First-principles data

1. elementary reaction Ta(CH3O)4(NH)* + H* → Ta(CH3O)3(NH)* + CH3OH* on ε-TaN(10-11) with N termination: optB88-vdW//rev-vdW-DF2 (remark: the same calculation in rev-vdW-DF2 missed its lab check; only an estimate, as no saddle converged) reaction barrier referenced to the separately adsorbed reactants 1.29 eV
2. the reaction H2O* + O* → 2 OH* on Si-terminated HfSi(210) (axes b < c < a): RPBE//rev-vdW-DF2 reaction barrier referenced to the separately adsorbed reactants 0.55 eV
3. surface step TaI5* + Al* → TaI4* + AlI* on the Al-terminated Al3Ta(110) surface carrying 17.2 preadsorbed Al per nm², A = 1.4 nm²: rev-vdW-DF2 (remark: this method missed its lab check on clean surfaces' barriers; the surface itself rearranges; close to its periodic image, so may depend on the cell's size; the barrier may be too low, as DFT didn't follow the whole path; a lower minimum lies just before the saddle; DFT didn't follow the whole path) reaction barrier referenced to the separately adsorbed reactants 0.23 eV
4. reaction Ru(dmpd)2* + O* → Ru(CH3C(CH)CHC(CH2)CH3)(dmpd)* + OH* on Ru(10-15) precovered with 5.9 O per nm², 1.69 nm² cell, dmpd: 2,4-dimethylpentadienyl: r2SCAN+rVV10//rev-vdW-DF2 (remark: the same calculation in rev-vdW-DF2 missed its lab check on clean surfaces' barriers; the layer rearranges into a higher form than its reference, and a lower one may exist; the search may have missed a lower arrangement of the layer) reaction barrier referenced to the separately adsorbed reactants 1.77 eV
5. reaction Ti(CH3)2Cp2* + H* → Ti(CH3)Cp2* + CH4* on Si-terminated C49-TiSi2(021) (axes a < c < b): rev-vdW-DF2 (remark: this method missed its lab check; the saddle is only one stage's, and another may be higher; the barrier may be far too high, as the path may not begin at the reactant's lowest pose; DFT didn't follow the whole path) reaction barrier referenced to the separately adsorbed reactants 1.40 eV
6. the reaction CHCHCHCHCHCHO* + O* → CHCHCCHCHCHO* + OH* on Rh(100): rev-vdW-DF2 (remark: this method missed its lab check) reaction barrier referenced to the separately adsorbed reactants 1.55 eV
7. Pt(acac)2 + H → Pt(acac) + H(acac) (all species adsorbed on Pt(111)), Hacac: acetylacetone (enol), acac: acetylacetonate: optB88-vdW//rev-vdW-DF2 (remark: the same calculation in rev-vdW-DF2 missed its lab check; the saddle is only one stage's, and another may be higher; DFT didn't follow the whole path) reaction barrier referenced to the separately adsorbed reactants 1.39 eV
8. reaction MoBr4* + B* → MoBr3* + BBr* on Mo(110) precovered with 23.2 B per nm², A = 1.12 nm²: RPBE//rev-vdW-DF2 (remark: the path may rise further; only an estimate, as no saddle converged) reaction barrier referenced to the separately adsorbed reactants 0.73 eV